formula, case, functional, remark, initial-state O 1s core-level binding energy shift relative to the O average in the defect-free film [eV], initial-state O 1s core-level shift (CLS) from the same atom's binding energy in the pristine structure [eV]
amorphous InGaZnO4, "O atom (bonded to 4 Zn; 2.61 Å from the defect) at an O vacancy holding one H (charge +1; as H on metal; the missing O was bonded to 1 In, 1 Ga and 2 Zn; nearest metals Ga at 2.0 Å, Zn at 2.2 Å, Zn at 2.4 Å, In at 3.0 Å and Ga at 3.1 Å)", r²SCAN, "not checked against measurements; a learned potential made the glass; without the cell's charged background, about 0.2 eV higher per unit of positive charge; with the core hole its sign may differ", 0.30, 0.20